DFT results

0.9-µm-thick Ga2AsP layer doped at 1 × 10¹⁵ cm⁻³ by PBEsol → ΔEf relative to the binaries 8.4 meV per atom